First-principles data

The reaction HfCp(NMe2)3 → C11H22HfN3* + H* (by C-H scission; HfCp(NMe2)3 = (cyclopentadienyl)tris(dimethylamido)hafnium) at a full inhibitor layer of acetylacetone (enol) (bound by Hacac → C5H7O2* + ½ H2; 2.5 per nm²) on clean Ru(0001) (1.57 nm² cell, gas at 10 Pa) was studied in transition-state theory on optB88-vdW//r2SCAN+rVV10 (remark: not checked against measurements; assumes that the H is carried off; the inhibitors move aside, over an unknown barrier; with estimated vibrations), where its log10 of the net rate per site in s⁻¹, ignoring competing reactions (150 °C) equals -7.4, its log10 of the net rate per site in s⁻¹, ignoring competing reactions (250 °C) equals -7.3 and its log10 of the net rate per site in s⁻¹, ignoring competing reactions (350 °C) equals -7.2.
Within transition-state theory on r2SCAN+rVV10, the reaction O-H* + Hf(OiPr)4 → O-Hf(OiPr)3* + iPrOH (Hf(OiPr)4 = tetraisopropoxohafnium) at a full inhibitor layer of acetic acid (bound by AcOH + OH* → C2H3O2* + H2O; 3.4 per nm²), less one molecule per cell, on a-SiO2 with a surface OH coverage of 4.1 per nm² (1.45 nm² cell, gas at 10 Pa) (remark: not checked against measurements; an unconfirmed saddle; one patch of a glass that a learned potential made; the separated products may be too high; the slab has a lower form; with estimated vibrations) is found to have a log10 of the net rate per site in s⁻¹, ignoring competing reactions (150 °C) of 4.0, a log10 of the net rate per site in s⁻¹, ignoring competing reactions (250 °C) of 4.0 and a log10 of the net rate per site in s⁻¹, ignoring competing reactions (350 °C) of 3.5.
Within transition-state theory on ωB97M-V//r2SCAN+rVV10, the reaction [CH3O3S]* + Ru(tmm)(CO)3 → [CH3O3S]Ru(tmm)(CO)2* + CO (Ru(tmm)(CO)3 = tricarbonyl(trimethylenemethane)ruthenium) at a full inhibitor layer of methanesulfonic acid (bound by MeSO3H + NH2* → CH3SO3* + NH3; 3.4 per nm²), less one molecule per cell, on amorphous Si3N4 with 4.3 NH2 and 4.3 NH per nm² (1.16 nm² cell, gas at 10 Pa) (remark: not checked against measurements; an unconfirmed saddle; its edge-sharing tetrahedra may be unusually reactive; one patch of a glass that a learned potential made; the slab has a lower form; with estimated vibrations) is found to have a log10 of the net rate per site in s⁻¹, ignoring competing reactions (150 °C) of -13.8, a log10 of the net rate per site in s⁻¹, ignoring competing reactions (250 °C) of -11.2 and a log10 of the net rate per site in s⁻¹, ignoring competing reactions (350 °C) of -9.4.
Within transition-state theory on rev-vdW-DF2//r2SCAN+rVV10, the reaction [S]* + Mo(MeCp)(CO)2(NO) → [S]Mo(MeCp)(CO)(NO)* + CO (Mo(MeCp)(CO)2(NO) = dicarbonyl(methylcyclopentadienyl)(nitrosyl)molybdenum) at a full inhibitor layer of butanethiol (bound by BuSH → C4H9* + S* + ½ H2; 2.7 per nm²) on clean W(110) (1.48 nm² cell, gas at 10 Pa) (remark: not checked against measurements; with estimated vibrations) is found to have a log10 of the net rate per site in s⁻¹, ignoring competing reactions (150 °C) of -16.4, a log10 of the net rate per site in s⁻¹, ignoring competing reactions (250 °C) of -14.3 and a log10 of the net rate per site in s⁻¹, ignoring competing reactions (350 °C) of -12.8.